Computed values

[DFT (r2SCAN)] Ti-Pd-In compound Ti₃Pd₂In₂ [R3̄m]: volume-specific absorption cross-section σ_abs/V of a small sphere in H₂O (400–700 nm) = 14 μm²/μm³, volume-specific absorption cross-section σ_abs/V of a small sphere in H₂O (700–1350 nm) = 4.9 μm²/μm³
[DFT (r2SCAN)] Ca3Ir4Ge4 [I-43m]: iridium 5d occupation number per atom = 8.2, barycentre of the filled part of the Ir 5d band referenced to the Fermi energy = -3.05 eV, germanium 4s occupation number per atom = 1.5, barycentre of the filled part of the Ge 4s band referenced to the Fermi energy = -9.30 eV, germanium 4p occupation number per atom = 3.1, barycentre of the filled part of the Ge 4p band referenced to the Fermi energy = -3.60 eV